Computed values

We ran HSE06 on r²SCAN geometries on an In atom (with a share of the trapped electrons; neighbours O at 2.11, 2.22, 2.31 and 2.45 Å; nearest metal Ga at 2.69 Å; 3.39 Å from the defect) at interstitial H (charge -1; as a hydroxyl; nearest metals Ga at 2.4 Å, Ga at 2.5 Å, Ga at 2.7 Å, Ga at 2.8 Å and In at 3.2 Å) in a-In-Ga-O (cation ratio In:Ga = 1:2) (remark: such values missed their lab check, which had only other elements; a learned potential made the glass; it may ionize in a larger cell; metals trap two of the electrons, and in HSE06 such forms are almost never as stable as charge +1) and found that its quadrupole coupling constant C_Q of ¹¹⁵In is -457 MHz and its quadrupolar asymmetry parameter η_Q is 0.17.
When an In atom (bonded to 6 O at 2.10 to 2.30 Å) in In₂O₃ in the amorphous state (defect-free, quenched sample 5) is calculated with HSE06 on r²SCAN geometries (remark: such values missed their lab check, which had only other elements; a learned potential made the glass), the quadrupole coupling constant C_Q of ¹¹⁵In is 257 MHz.
When an In atom (bonded to 5 O at 2.09 to 2.29 Å) in amorphous phase of In-Ga-Zn-O with 2:3:1 cation stoichiometry (defect-free, quenched sample 7) is calculated with HSE06 on r²SCAN geometries (remark: such values missed their lab check, which had only other elements; a learned potential made the glass), the quadrupole coupling constant C_Q of ¹¹⁵In is -136 MHz.
When an In atom (bonded to 5 O; to 6 O without the defect; 2.30 Å from the defect) at an O vacancy holding one H (charge -1; as H on metal; the missing O was bonded to 2 In and 1 Ga; nearest metals Ga at 1.9 Å, In at 2.3 Å, In at 2.3 Å, In at 3.3 Å and In at 3.5 Å) in amorphous phase of In-Ga-Zn-O with 3:2:1 cation stoichiometry is calculated with r²SCAN (remark: such values missed their lab check, which had only other elements; a learned potential made the glass; it may ionize in a larger cell; metals trap two of the electrons, and in HSE06 such forms are almost never as stable as charge +1), the quadrupole coupling constant C_Q of ¹¹⁵In is 289 MHz and the quadrupolar asymmetry parameter η_Q is 0.34.
When an In atom (bonded to 5 O at 2.04 to 2.21 Å) in amorphous In-Ga oxide (In:Ga = 3:1) (defect-free, quenched sample 8) is calculated with r²SCAN (remark: such values missed their lab check, which had only other elements; a learned potential made the glass; the sign means little, as η is near 1), the quadrupole coupling constant C_Q of ¹¹⁵In is -188 MHz and the quadrupolar asymmetry parameter η_Q is 0.94.
When an In atom (bonded to 5 O; 2.67 Å from the defect) at interstitial H (charge +1; as a hydroxyl; nearest metals Zn at 2.4 Å, In at 2.6 Å, In at 2.7 Å, In at 2.7 Å and Zn at 3.0 Å) in a-In-Zn-O (cation ratio In:Zn = 2:1) is calculated with r²SCAN (remark: such values missed their lab check, which had only other elements; a learned potential made the glass; includes a lasting rearrangement of the glass; the sign means little, as η is near 1), the quadrupole coupling constant C_Q of ¹¹⁵In is -261 MHz and the quadrupolar asymmetry parameter η_Q is 0.92.
When an In atom (bonded to 5 O; 3.90 Å from the defect) at an O vacancy holding one H (charge +1; as H on metal; the missing O was bonded to 2 In and 2 Zn; nearest metals Zn at 1.9 Å, In at 2.2 Å, In at 2.3 Å, Zn at 2.7 Å and In at 3.8 Å) in a-In-Zn-O (cation ratio In:Zn = 5:1) is calculated with LAK on r²SCAN geometries (remark: such values missed their lab check, which had only other elements; a learned potential made the glass), the quadrupole coupling constant C_Q of ¹¹⁵In is 246 MHz.
We ran HSE06 on r²SCAN geometries on an In atom (bonded to 5 O; 3.30 Å from the defect) at an O vacancy holding two H (charge 0; as two H on metals; the missing O was bonded to 3 Ga; nearest metals Ga at 1.6 Å, Ga at 2.1 Å, Ga at 2.4 Å, In at 3.3 Å and Ga at 3.4 Å) in a-In-Ga-O (cation ratio In:Ga = 1:1) (remark: such values missed their lab check, which had only other elements; a learned potential made the glass; includes a lasting rearrangement of the glass) and found that its quadrupole coupling constant C_Q of ¹¹⁵In is -182 MHz.
When an In atom (bonded to 6 O at 2.12 to 2.50 Å) (the lower in coupling of 2 such) in amorphous phase of In-Ga-Zn-O with 10:1:1 cation stoichiometry (defect-free, quenched sample 6) is calculated with HSE06 on r²SCAN geometries (remark: such values missed their lab check, which had only other elements; a learned potential made the glass), the quadrupole coupling constant C_Q of ¹¹⁵In is -259 MHz.
We ran LAK on r²SCAN geometries on an In atom (bonded to 5 O; 3.69 Å from the defect) at an O vacancy (charge +2; the missing O was bonded to 1 In and 2 Ga; nearest metals Ga at 2.1 Å, Ga at 2.2 Å, In at 2.8 Å, In at 3.4 Å and In at 3.5 Å) in amorphous phase of In-Ga-Zn-O with 3:1:1 cation stoichiometry (remark: such values missed their lab check, which had only other elements; a learned potential made the glass) and found that its quadrupole coupling constant C_Q of ¹¹⁵In is -163 MHz.
When an In atom (bonded to 5 O; 2.91 Å from the defect) at interstitial H (charge +1; as a hydroxyl; nearest metals Zn at 2.3 Å, Zn at 2.5 Å, In at 2.6 Å, In at 2.9 Å and Zn at 2.9 Å) in a-In-Zn-O (cation ratio In:Zn = 1:3) is calculated with HSE06 on r²SCAN geometries (remark: such values missed their lab check, which had only other elements; a learned potential made the glass; includes a lasting rearrangement of the glass), the quadrupole coupling constant C_Q of ¹¹⁵In is 257 MHz.
We ran r²SCAN on an In atom (bonded to 5 O; 3.96 Å from the defect) at interstitial H (charge +1; as a hydroxyl; nearest metals Ga at 2.5 Å, Ga at 2.5 Å, Zn at 2.9 Å, In at 3.0 Å and In at 4.0 Å) in amorphous phase of In-Ga-Zn-O with 1:2:1 cation stoichiometry (remark: such values missed their lab check, which had only other elements; a learned potential made the glass; includes a lasting rearrangement of the glass; the sign means little, as η is near 1) and found that its quadrupole coupling constant C_Q of ¹¹⁵In is -148 MHz and its quadrupolar asymmetry parameter η_Q is 0.99.